When the recoil ejection of Si from the surface of rearranged form of amorphous Si3N4 with NH2 and NH (kick along the outward normal to the Si atom, which has 4 Si-N bonds to the surface and lies 3.29 Å below the highest atom, 1.16 nm² cell at 0 K, one trajectory after a recoil of 19.35 eV) is calculated with r²SCAN molecular dynamics (remark: a learned potential made the glass), the site-projected magnetic moment of the Si (atomic spheres) at 46.57 fs is 0.33 μ_B, the site-projected magnetic moment of the Si (atomic spheres) at 58.57 fs is 0.45 μ_B, the site-projected magnetic moment of the Si (atomic spheres) at 73.53 fs is 0.54 μ_B and the site-projected magnetic moment of the Si (atomic spheres) at 89.9 fs is 0.55 μ_B.
We ran r²SCAN molecular dynamics on the recoil ejection of Si from the surface of clean Si(100) (p(2×2), buckled dimers) (kick along the outward normal to the Si atom, which has 3 Si-Si bonds to the surface and is outermost, 1.18 nm² cell at 0 K, one trajectory after a recoil of 8.431 eV) and found that its site-projected magnetic moment of the Si (atomic spheres) at 76.47 fs is 0.52 μ_B, its site-projected magnetic moment of the Si (atomic spheres) at 93.85 fs is 0.55 μ_B and its site-projected magnetic moment of the Si (atomic spheres) at 112.26 fs is 0.56 μ_B.
When the recoil ejection of Si from the surface of adsorbate-free Si0.5Ge0.5(100) with p(2×2) dimer buckling (kick along the outward normal to the Si atom, which has 3 Si-Ge bonds to the surface and lies 0.88 Å below the highest atom, 1.22 nm² cell at 0 K, one trajectory after a recoil of 6.391 eV) is calculated with r²SCAN molecular dynamics, the site-projected magnetic moment of the Si (atomic spheres) at 8.21 fs is 0.00 μ_B, the site-projected magnetic moment of the Si (atomic spheres) at 17.22 fs is 0.22 μ_B, the site-projected magnetic moment of the Si (atomic spheres) at 25.4 fs is 0.02 μ_B, the site-projected magnetic moment of the Si (atomic spheres) at 36.09 fs is 0.02 μ_B, the site-projected magnetic moment of the Si (atomic spheres) at 49.08 fs is 0.31 μ_B and the site-projected magnetic moment of the Si (atomic spheres) at 66.27 fs is 0.46 μ_B.
When the recoil ejection of Si from the surface of bare α-quartz SiO2(0001), closed by siloxane bridges (kick along the outward normal to the Si atom, which has 4 Si-O bonds to the surface and lies 0.63 Å below the highest atom, 1.44 nm² cell at 0 K, one trajectory after a recoil of 26.31 eV) is calculated with r²SCAN molecular dynamics, the site-projected magnetic moment of the Si (atomic spheres) at 4.09 fs is 0.00 μ_B, the site-projected magnetic moment of the Si (atomic spheres) at 8.5 fs is 0.19 μ_B, the site-projected magnetic moment of the Si (atomic spheres) at 12.36 fs is 0.29 μ_B, the site-projected magnetic moment of the Si (atomic spheres) at 17.46 fs is 0.02 μ_B, the site-projected magnetic moment of the Si (atomic spheres) at 23.36 fs is 0.02 μ_B and the site-projected magnetic moment of the Si (atomic spheres) at 29.18 fs is 0.07 μ_B.